Fe$_{3}$Ta$_{2}$Ti [P4/mmm, tetragonal], neutral Ti-site vacancy, 24-atom cell, μ$_{i}$ = μ$_{i}$(pure element)
functional: PET-OMat-S (machine-learned potential)
E$_{f}$: 3.13 eV

Br$_{4}$Cl$_{2}$MnTl$_{2}$ [I4/mmm, tetragonal]
functional: DFT (LDA)
remark: doubtful: the cell and its end members may not have kept one structure
Tl$_{2}$MnBr$_{6}$–Tl$_{2}$MnCl$_{6}$ mixing energy (Fm-3m endmembers as reference): -0.881 meV/atom

AsCl$_{5}$Fr$_{2}$ [I4mm, tetragonal], neutral Cl-site vacancy (site 2 of 2), 32-atom supercell
functional: r2SCAN+rVV10
net spin magnetization integrated over the cell: 1 μ_B
max. atomic spin moment m$_{s}$: 0.352 μ_B

ordered ScAs$_{0.5}$Sb$_{0.5}$ [R-3m, rhombohedral], Te dopant on a Sb site, 1-in-7 replacement
functional: DFT (LDA)
electronic density of states near the Fermi level (within about 0.4 eV): 0.237 states/eV per atom

post-perovskite calcium tin oxide, (110)-oriented surface, slab thickness = 12.0 Å
functional: optB86b-vdW
remark: doubtful: it includes the strain energy of another functional's geometry
surface formation energy: 1.84 J m⁻²

Co$_{8}$Ni$_{4}$PdPt [Pm, monoclinic]
functional: EAM (force field)
Voigt–Reuss–Hill shear modulus: 62.27 GPa
Hill-averaged Young's modulus: 167.4 GPa
highest Γ-point phonon frequency of the simulation cell: 307.9 cm^-1
Co$_{4}$PtNi$_{2}$–Co$_{4}$PdNi$_{2}$ mixing energy (R3m endmembers as reference): 7.928 meV/atom
isotropic Poisson ratio (VRH): 0.344
polycrystalline longitudinal elastic wave velocity v$_{l}$: 5.068 km s⁻¹

C$_{2}$MoSiTi$_{2}$ [P3m1, trigonal], Ga dopant on a Si site (6-fold site), 1-in-8 replacement
functional: DFT-r2SCAN
electronic density of states near the Fermi level (within about 0.4 eV): 0.379 states/eV per atom

IrLaO$_{4}$ [P2$_{1}$/c, monoclinic], (001)-oriented surface, slab thickness = 3.7 Å
functional: DFT-PBEsol
surface formation energy: 0.94 J m⁻²

In4Ga3Sb7 [Cm], neutral Sb-on-Ga antisite (site 1 of 3), 42-atom cell
functional: HISS
theoretical occupied-unoccupied gap: 0.000 eV

BiCaO$_{3}$ [P2$_{1}$/c, monoclinic], (010)-oriented surface, slab thickness = 12.0 Å
functional: DFT-HSE06
theoretical E$_{gap}$: 3.00 eV

Y2CdSe4 [I41/amd], Cl substituting for Se, 1 in 16
functional: DFT-HSE06
theoretical widest gap in the density of states around E$_{F}$: 1.589 eV
theoretical occupied-unoccupied gap: 0.000 eV

zircon-type BVO, Br dopant on an O site, 1-in-24 replacement
functional: r2SCAN+rVV10
remark: doubtful
theoretical widest gap in the density of states around E$_{F}$: 1.856 eV

AgPdSn$_{4}$ [P4/mmm, tetragonal], (101)-oriented surface, slab thickness = 3.8 Å
functional: rev-vdW-DF2
electron work function: 4.37 eV

Hf2TaSe6 [R-3]
functional: HSE06+D3(BJ)
theoretical E$_{gap}$: 0.00 eV

strontium orthostannate [P4$_{2}$/ncm, tetragonal], Ir dopant on a Sn site, 1-in-4 replacement
functional: DFT (LDA)
remark: doubtful: it includes the strain energy of another functional's geometry
substitution energy E$_{sub}$: 2.95 eV

GdIn$_{3}$Yb$_{2}$ [P-3m1, trigonal]
functional: DFT-HSE06
net magnetization: 1.21 Bohr magnetons per atom

Co$_{3}$Si, (100) surface slab, around 8 angstroms thick, outermost cobalt swapped out for rhodium
functional: DFT-r2SCAN
electronic density of states near the Fermi level (within about 0.2 eV): 0.584 states/eV per atom
DOS spin polarization near E$_{F}$: -39.23 %
max. atomic spin moment m$_{s}$: 1.685 μ_B

MgSc2Au [P4/mmm]
functional: DFT-HSE06
electronic density of states near the Fermi level (within about 0.4 eV): 0.345 states/eV per atom

Co$_{3}$RuSn$_{6}$Zr$_{6}$ [P-6, hexagonal]
functional: DFT-PBEsol
electronic density of states near the Fermi level (within about 0.4 eV): 0.617 states/eV per atom
Zr$_{3}$Co$_{2}$Sn$_{3}$–Zr$_{3}$Ru$_{2}$Sn$_{3}$ mixing energy (P-62m endmembers as reference): 3.190 meV/atom

Cu$_{3}$Ni$_{4}$Ti [I4/mmm, tetragonal]
functional: EAM (force field)
lowest q = 0 optical phonon frequency ν$_{opt}$ (minus sign if imaginary): 136.8 cm^-1

ordered CaCu$_{2}$Si$_{0.5}$Ge$_{0.5}$ [P-3m1, trigonal], Li dopant on a Cu site (next to 3 Cu and 3 Si), 1-in-16 replacement
functional: MACE-MPA-0 (machine-learned potential)
substitution energy E$_{sub}$: 0.07 eV

S$_{4}$SnZr, Ga dopant on a Sn site in a sheet, 1-in-6 replacement
functional: DFT-r2SCAN
substitution energy E$_{sub}$: 0.78 eV

VMoSi [P-62m]
functional: PET-OMat-S (machine-learned potential)
Voigt–Reuss–Hill shear modulus: 103.1 GPa
Hill-averaged Young's modulus: 265.8 GPa
elastic constant C$_{11}$: 340.1 GPa
elastic constant C$_{12}$: 158.7 GPa
elastic constant C$_{13}$: 147.5 GPa
elastic constant C$_{33}$: 303.5 GPa

GeMn$_{2}$Ni$_{5}$ [Pbam, orthorhombic], Co dopant on a Ni site (site 3 of 3), 1-in-20 replacement
functional: DFT-r2SCAN
substitution energy E$_{sub}$: 0.32 eV